{"formula": "SiTa3", "sg": "I4/mmm, #139", "xc": "DFT-HSE06", "density of states within about 0.2 eV of the Fermi level [states/eV per atom]": 0.628}
{"formula": "ordered Cd0.5Zn0.5Te", "sg": "I-42d, #122", "xc": "rev-vdW-DF2", "remark": "doubtful: it includes the strain energy of another functional's geometry", "formation energy [eV/atom]": -0.39}
{"formula": "HfO8TiZr2", "sg": "Pm, #6", "case": "ε_biax = +3% in the (001) plane", "xc": "DFT-PBEsol", "remark": "without LO-TO splitting", "highest zone-center phonon frequency [cm-1]": 942}
{"formula": "AlGa2Y6Zn3", "sg": "Immm, #71", "case": "under uniaxial strain of +3.6% in the [001] direction", "xc": "optB88-vdW", "density of states within about 0.4 eV of the Fermi level [states/eV per atom]": 0.671}
{"formula": "CuHfY", "sg": "P4/nmm, #129", "xc": "optB88-vdW", "volume [Å³/atom]": 22.2}
{"formula": "Ti2GeN", "sg": "R-3m", "xc": "DFT-HSE06", "remark": "without LO-TO splitting", "highest zone-center phonon frequency [cm-1]": 623}
{"formula": "CaGe2IrRu", "sg": "I-4m2, #119", "xc": "optB86b-vdW", "volume [Å³/atom]": 18.2}
{"formula": "Br2CdClK", "sg": "P21/m, #11", "case": "fixed RbCdClBr2 cell", "xc": "DFT-PBEsol", "calculated smallest direct gap [eV]": 3.013}
{"formula": "AsCLa3", "sg": "Pm-3m, #221", "xc": "DFT-PBEsol", "Drude plasma energy (mean over directions) [eV]": 4.352, "resistivity times mean free path, ρλ (mean over directions) [10⁻¹⁶ Ω m²]": 13.50, "Poisson's ratio (Hill average)": 0.269, "longitudinal speed of sound in a polycrystal [km/s]": 4.235, "transverse speed of sound in a polycrystal [km/s]": 2.381, "elastic Debye temperature [K]": 267.9}
{"formula": "BiIn2P", "sg": "I-42d, #122", "xc": "DFT-PBEsol", "highest zone-centre vibration of the computed cell [cm⁻¹]": 299.6}
{"formula": "ordered TiS1.25Te0.75", "sg": "P3m1, #156", "xc": "r²SCAN+D3(BJ)", "remark": "without LO-TO splitting", "highest zone-center phonon frequency [cm-1]": 372}
{"formula": "AsGa2In2P3", "sg": "R3m, #160", "case": "fixed In2Ga2P3Sb cell", "xc": "HSE12s", "calculated smallest direct gap [eV]": 1.009}